Computed values

Fe2Mo(10-10) surface (space group P6_3/mmc, #194), 4.0 Å thick by PBEsol+DMFT -> maximum dynamically screened moment of a d shell in the paramagnetic state 1.917 Bohr magnetons, max. instantaneous d moment 2.443 Bohr magnetons, effective mass enhancement 2.773